PBE0 gives Ba2MnTeO6 in Fm-3m ((001) plane strained biaxially by -1.5%) (remark: not the ground state; without LO-TO splitting) a highest optical phonon frequency at Γ of 733 cm⁻¹.
HSE06 predicts that BeZn2S3 in Imm2 (at 6 GPa) has a calculated band gap of 4.01 eV.
DD-r²SCANH gives Rb3AuBr2 in Immm (same cell size and shape as Rb3AuI2) a calculated Eg^dir of 5.395 eV.
GGA-PBEsol gives Li3UO4 in I4/mmm (+3% uniaxial strain along [100], other dimensions held) an average nearest-neighbor distance ⟨dNN⟩ of 2.061 Å, a shortest O–X distance (X in the first shell) of 1.992 Å and a longest O–neighbour distance in the first coordination sphere of 2.289 Å.
HSE06 gives CaSnPbTe3 in Imm2 a cell volume per atom of 33.3 A^3/atom.
r²SCAN+D4 predicts that Ba2AgO4 in I4/mmm has a formation energy of -1.87 eV/atom.
SevenNet-l3i5 (machine-learned potential) gives La2OSeF2 in R-3m a min. optical phonon freq. at Γ (imag. as negative) of 47.93 cm⁻¹.
GGA-PBEsol predicts that SrCaNI in P-3m1 has a static relative permittivity of 15.6.
r²SCAN predicts that Nb3Mo3CuAl in Pmm2 has a cell volume per atom of 15.9 A^3/atom.
GGA-PBEsol predicts that PbMgSnSe3 in Imm2 has an isotropic shear modulus μ (Hill approximation) of 26.95 GPa, a VRH Young's modulus of 69.75 GPa, a Poisson's ratio (Voigt–Reuss–Hill average) of 0.294, a polycrystalline P-wave velocity of 3.791 km/s and an isotropic aggregate VS of 2.048 km/s.
GGA-PBEsol predicts that hexagonal Mn3Ge ((11-20) plane strained biaxially by -1.2%) has a min. optical phonon freq. at Γ (imag. as negative) of 125.8 cm⁻¹.
GGA-PBEsol predicts that Ca2EuZn2Ga in I4/mmm has a cell volume per atom of 23.8 A^3/atom.
mBJ predicts that ordered Mg0.6Zn0.4Se0.4Te0.6 in R3m has a calculated Eg^dir of 2.059 eV.
r²SCAN gives Al4PAs2Sb in R3m (+1% uniaxial strain along [0001]) a unit-cell edge length a of 4.055 Å, a c-axis lattice parameter of 40.34 Å, a crystal density of 3.559 g/cc, an average nearest-neighbor distance ⟨dNN⟩ of 2.461 Å, a shortest P–X distance (X in the first shell) of 2.387 Å and a longest P–neighbour distance in the first coordination sphere of 2.451 Å.
GGA-PBEsol gives Zr2PdNiZn2In2 in P-4m2 (remark: without LO-TO splitting) a highest optical phonon frequency at Γ of 225 cm⁻¹.
SevenNet-0 (machine-learned potential) predicts that MoPd4 in R-3m ((0001) plane strained biaxially by -1.5%) has an energy relative to the unstrained structure of 7.283 meV per atom and an average of the two in-plane principal stresses (tension taken as positive) of -5.266 GPa.